Simulation summary

[CCSD(T)//ωB97X-D3(BJ)] gas-phase dissociative ionization e⁻ + BH2(OSiMe3) → BH(OSiMe3) + H⁺ + 2 e⁻ (remark: not checked against measurements): thermochemical threshold E_th(0 K) = 17.95 eV
[LAK with a full core hole on r2SCAN geometries] amorphous InGaZnO_x (In/Ga/Zn molar ratio 1/1/4), O atom (neighbours Ga at 1.90 Å (which has 4 O), Zn at 1.94 Å (4 O), Zn at 1.98 Å (3 O), Zn at 2.05 Å (3 O); 3.17 Å from the defect) at an O vacancy (charge 0; the missing O was bonded to 4 Zn; nearest metals Zn at 1.5 Å, Zn at 1.8 Å, Zn at 1.9 Å, Zn at 3.2 Å and Zn at 3.3 Å) (remark: such values missed their lab check; a learned potential made the glass): defect-induced shift of the same atom's O K-edge onset = -0.36 eV, shift in the center of gravity of the O K-edge absorption relative to the same atom without the defect = -0.05 eV
[transition-state theory on HSE06-D3(BJ)//r2SCAN+rVV10] amorphous Si2N2O surface model with NH2, OH and NH groups at respective areal densities of 1.7, 3.4 and 3.4 nm⁻², reaction Ru(tmm)(CO)3 → RuC7H6O3* (in which the surface's Si-N bond parts; Ru(tmm)(CO)3 = tricarbonyl(trimethylenemethane)ruthenium), A = 1.18 nm², P = 10 Pa (remark: r2SCAN+rVV10 missed its lab check on sticking probabilities; its edge-sharing tetrahedra may be unusually reactive; one patch of a glass that a learned potential made; the slab has a lower form; with estimated vibrations): log10 of the rate constant from the adsorbed state in s⁻¹ at 250 °C = -8.6
[HSE06 on r2SCAN+rVV10 geometries] slab model of the orthorhombic Pca21 HfO2 (100) surface (free-standing, 6 cation layers), polar axis along c, 1 O replaced by NH on each surface per 25 Å² cell (remark: not checked against measurements; sensitive to the arrangement of H; the k-mesh can miss a band edge): E_vac − E_CBM(bulk) averaged over both faces = 1.52 eV